Computed values

Crystal; Case; Functional; Remark; Result
low-cristobalite SiO2(101) carrying 4.9 single (Q³) SiOH groups per 100 Å²; "reaction O-AlMe2* + OH → O-AlMe(OH)* + Me (ligand's substitution by a radical; following O-H* + AlMe3 → O-AlMe2* + CH4; the grafted Al is bonded to one O and one OH of the surface), cell area 1.63 nm²"; r2SCAN+rVV10; -; "highest occupied level of the slab relative to the vacuum level after the reaction and removal of any gaseous product -7.32 eV; slab LUMO energy relative to vacuum after the reaction step (any gaseous product removed) -1.45 eV; change in outward dipole moment per cell from the pre-reaction to the post-reaction surface (any gaseous product removed) 0.18 e Å"
a Ge dangling bond (backed by three Ge) near the interface of Al2O3 on Ge(001); 0.6 Å into the Ge from interface 2, the lower (001) face of Ge against Al2O3, total charge 0, reaction: Ge• + H2 → Ge-H + H; HISS + transition-state theory with a kT/h prefactor; "one path at one site in one model; the released atom ends up bonded, not free; an end point may not be fully relaxed; not checked against measurements"; "log10 of the ZPE-corrected forward rate constant in s⁻¹ at 125 °C -2.3; log10 of the ZPE-corrected forward rate constant in s⁻¹ at 400 °C 4.1"